Calculated properties

## trigonal Ti<sub>2</sub>V<sub>3</sub>S<sub>4</sub>Se<sub>6</sub> in P3m1, on the lattice of Ti2Sn3S4Se6
r2SCAN+rVV10 results
density of states within about 0.4 eV of the Fermi level: 0.576 states/eV per atom
spin polarisation near the Fermi level: 63.40 %
largest spin moment on one atom: 1.509 μB

## monoclinic SnWPt<sub>2</sub>S<sub>4</sub>Se<sub>4</sub> in C2/m
rVV10 results
density of states within about 0.4 eV of the Fermi level: 0.331 states/eV per atom
shear modulus (Hill average): 26.39 GPa
Young's modulus (Hill average): 66.42 GPa
highest zone-centre vibration of the computed cell: 336.1 cm⁻¹
Poisson's ratio (Hill average): 0.259

## Nb2Ni4Al3Ge3 in I4/mmm, at 10 GPa
HSE06 results
density of states within about 0.4 eV of the Fermi level: 0.210 states/eV per atom

## rhombohedral ordered Zr<sub>0.25</sub>Ti<sub>0.75</sub>Te<sub>2</sub> in R-3m
OFR2 results
remark: doubtful
density of states within about 0.4 eV of the Fermi level: 0.424 states/eV per atom

## hexagonal Cd<sub>3</sub>AlB<sub>8</sub> in P6/mmm
PBEsol results
density of states within about 0.4 eV of the Fermi level: 0.195 states/eV per atom

## tetragonal Ta<sub>10</sub>CoRh in I4/mmm
PBEsol results
density of states within about 0.4 eV of the Fermi level: 0.904 states/eV per atom
shear modulus (Hill average): 56.75 GPa
Young's modulus (Hill average): 156.8 GPa
highest zone-centre vibration of the computed cell: 189.9 cm⁻¹
energy of mixing from Ta5Rh and Ta5Co in the P4/mmm structure: 5.432 meV/atom
Poisson's ratio (Hill average): 0.381

## monoclinic Ti<sub>2</sub>TaMoNb<sub>2</sub>C<sub>6</sub> in C2, -1.5% biaxial strain in the (001) plane, other dimensions held
PBEsol results
density of states within about 0.4 eV of the Fermi level: 0.330 states/eV per atom
energy relative to the unstrained cell: 11.45 meV/atom
mean in-plane stress, positive in tension: -12.09 GPa

## tetragonal Hf<sub>4</sub>Nb<sub>4</sub>Ni<sub>3</sub>Pd in I4mm
HISS results
density of states within about 0.4 eV of the Fermi level: 0.603 states/eV per atom

## tetragonal ordered Sr<sub>0.5</sub>Ca<sub>0.5</sub>RuSi<sub>0.25</sub>Ge<sub>0.75</sub> in I4mm, +2.4% biaxial strain in the (001) plane, other dimensions held
HSE06 results
density of states within about 0.4 eV of the Fermi level: 0.251 states/eV per atom
energy relative to the unstrained cell: 17.36 meV/atom
mean in-plane stress, positive in tension: 5.023 GPa

## bcc Cr
LDA (VWN) results
density of states within about 0.4 eV of the Fermi level: 0.782 states/eV per atom

## monoclinic Ba<sub>3</sub>MgZn<sub>2</sub>Cu<sub>6</sub> in C2/m
LDA results
remark: doubtful
density of states within about 0.4 eV of the Fermi level: 0.494 states/eV per atom

## trigonal WMo<sub>2</sub>O<sub>8</sub> in P-3m1, -3% biaxial strain in the (0001) plane
HSE06 results
density of states within about 0.4 eV of the Fermi level: 0.198 states/eV per atom